{"formula": "reaction CoCp2* → Co(cyclo[CCHCHCHCH])(Cp)* + H* on Co/Si-terminated CoSi(100) precovered with 5.1 CH3 per nm²", "case": "supercell area of 1.56 nm²", "xc": "RPBE//rev-vdW-DF2", "remark": "any barrier to entering the layer is left out", "transition-state energy referenced to the vapor-phase reactant [eV]": 1.00}
{"formula": "Ru", "sg": "P63/mmc", "case": "Ti-H pair (Ti on Ru's site and interstitial H), 96-site supercell", "xc": "r2SCAN", "remark": "not checked against measurements; only an order of magnitude, with no vibrational entropy", "log10 of the equilibrium association constant K = [XY]/([X][Y]) in dilute solution at 100 °C (pair and free-solute concentrations per host atom)": 3.1, "log10 of the equilibrium association constant K = [XY]/([X][Y]) in dilute solution at 400 °C (pair and free-solute concentrations per host atom)": 2.1}
{"formula": "the aqueous oxidation of the Si-Si bond of SiH2-Si on an edge of a ten-atom cage cut from silicon and capped with H, as on a (100) face (a cluster model of silicon) by ClO⁻", "case": "3 further explicit waters, etchant at 1 mol/L, multistep oxidation", "xc": "r2SCAN-D4/SMD//B3LYP-D4", "remark": "this method missed its lab check", "ΔG(separated reactants → reactant complex) at 25 °C [kJ mol⁻¹]": 38.0, "Gibbs free energy of the first transition state (Si-O bond formation) relative to the separated reactants at 25 °C [kJ mol⁻¹]": 43.0, "Gibbs free energy of the intermediate (adduct) relative to the separated reactants at 25 °C [kJ mol⁻¹]": 31.6, "Gibbs energy of the second transition state relative to the separated reactants (Si-O forms, Si-Si breaks and O-Cl breaks, 25 °C) [kJ/mol]": 26.9, "product-complex free energy at 25 °C, referenced to the free reactants [kJ mol⁻¹]": -401.6}
{"formula": "CH2CCH2–H bond-breaking step CH2CHCH2* → CH2CCH2* + H* on Si-terminated NiSi2(111) with 5.2 CH3 nm⁻² preadsorbed", "case": "supercell area of 1.15 nm²", "xc": "rev-vdW-DF2", "carbon-hydrogen distance in the activated complex (bond being broken) [Å]": 1.73, "ν‡ (magnitude of the imaginary frequency, fixed slab) [cm-1]": 897, "net Bader charge on the adsorbate in the activated complex [e]": -1.68, "ZPE correction to the forward barrier [eV]": -0.17}
{"formula": "reaction 6 HfN(s) + (CH3)2NNH2(g) → 2 Hf3N4(s) + 2 CH4(g)", "xc": "optB88-vdW//rev-vdW-DF2", "remark": "not checked against measurements", "reaction energy from total electronic energies [eV]": -3.92, "Gibbs reaction energy at 200 °C, all gases at 1 bar each [eV]": -4.53, "Gibbs reaction energy at 300 °C, all gases at 1 bar each [eV]": -4.62, "Gibbs reaction energy at 400 °C, all gases at 1 bar each [eV]": -4.71}
{"formula": "gaseous InMe3(thf)", "case": "name: trimethyl(tetrahydrofuran)indium", "xc": "G0W0@ωB97X-D3(BJ)//ωB97X-D3(BJ)", "remark": "not checked against measurements", "E_B of occupied level 2 (numbered from the HOMO, degenerate levels grouped) [eV]": 10.8, "E_B of occupied level 3 (numbered from the HOMO, degenerate levels grouped) [eV]": 11.8, "E_B of occupied level 4 (numbered from the HOMO, degenerate levels grouped) [eV]": 12.5, "E_B of occupied level 5 (numbered from the HOMO, degenerate levels grouped) [eV]": 12.8, "E_B of occupied level 6 (numbered from the HOMO, degenerate levels grouped) [eV]": 13.0, "E_B of occupied level 7 (numbered from the HOMO, degenerate levels grouped) [eV]": 13.2}
{"formula": "perovskite SrHfO3 with 1 Ce for Hf in 8 formula units", "case": "stress-free, space group P-1", "xc": "PBEsol", "remark": "not checked against measurements", "softest optical mode frequency at Γ (40 atoms per cell, LO-TO splitting not included) [cm-1]": 62, "highest Γ-point optical phonon frequency (40-atom cell, without LO-TO splitting) [cm-1]": 793}
{"formula": "Ge(111) with a monolayer of H (one on each outermost Ge atom)", "case": "etch step (*Ge)SiCl3 → *GeCl + SiCl2(g) (SiCl2 leaving), cell area 1.25 nm²", "xc": "HSE06-D3(BJ)//r2SCAN+rVV10", "remark": "r2SCAN+rVV10 missed its lab check on desorption", "reaction energy E_rxn with the separated products as the final state [eV]": 2.45}